{"formula": "diamond (C)", "case": "H-vacancy pair (H_i–Va_C), net spin 1 μB at charge 0 and 2 μB at charge -1", "xc": "r2SCAN", "remark": "may be a broken-symmetry spin state; such values missed their lab check", "full width at half maximum of the emission band at 0 K for electron capture at charge 0 [eV]": 0.21, "emission linewidth at 0 K for hole capture by the -1 charge state [eV]": 0.23}
{"formula": "amorphous indium gallium zinc oxide with an atomic ratio of In:Ga:Zn = 2:3:1", "case": "O atom (bonded to 2 In, 1 Ga and 1 Zn at 1.89 to 2.30 Å), defect-free, quenched sample 3", "xc": "HSE06 on r2SCAN geometries", "remark": "such values missed their lab check; a learned potential made the glass; the sign means little, as η is near 1", "¹⁷O quadrupole coupling constant (C_Q) [MHz]": -1.77}
{"formula": "Al(CH2CHCH2)Cl2 adsorbed on Al-terminated NiAl(100)", "xc": "rev-vdW-DF2", "shortest Al(adsorbate)–Al(surface) bond length [angstrom]": 2.59, "d_min(C–Al), adsorbate C to surface Al [angstrom]": 2.03, "d_min(Cl–Al), adsorbate Cl to surface Al [angstrom]": 2.36, "Al–C bond length in the adsorbate [angstrom]": 2.27, "d_max(C-C) within the adsorbate [angstrom]": 1.56, "Al–H bond length in the adsorbate [angstrom]": 2.01}
{"formula": "MoO2Br2 adsorbed on Si-terminated Mo3Si(110) precovered with 11.8 O per nm²", "case": "1.35 nm² cell", "xc": "RPBE//rev-vdW-DF2", "remark": "the same calculation in rev-vdW-DF2 missed its lab check on clean surfaces; the surface itself rearranges; the layer rearranges into a higher form than its reference, and a lower one may exist; it may split as it lands; the layer has a lower arrangement that the search missed", "adsorption energy penalty vs. the clean surface (positive = weaker binding) [eV]": 1.44}